| crystal | symmetry | theory | remark | formation energy [eV per atom] |
|---|---|---|---|---|
| NbHf2GeO8 | Cmmm | MACE-MPA-0 (machine-learned potential) | - | -2.91 |
| InAl3P4S12Se4 | P1 | rVV10 | doubtful: it includes the strain energy of another functional's geometry | -0.55 |
| C8H10N2Se6 | P1 | r2SCAN+D3(BJ) | doubtful: it includes the strain energy of another functional's geometry | 0.16 |
| LiGeP | R3m | DFT-HSE06 | doubtful: it includes the strain energy of another functional's geometry | -0.35 |
| SnTi4Se6Te4 | P3m1 | r2SCAN+rVV10 | - | -0.94 |
| MgSnPbSe3 | Imm2 | DFT-HSE06 | doubtful: it includes the strain energy of another functional's geometry | -0.76 |
| ScTiHfN | P-3m1 | DFT-r2SCAN | - | -1.00 |
| Sn8GePb7 | P-4 | DFT-r2SCAN | - | 0.12 |
| BiSrPbSbO6 | F-43m | DFT-r2SCAN | - | -1.76 |
| FeN | I4/mmm | DFT (LDA) | doubtful: it includes the strain energy of another functional's geometry | -0.09 |
| Rh2MnYLa | Pmmm | DFT-PBEsol | - | -0.47 |
| NiCoFe5 | Cm | GAM | - | -0.05 |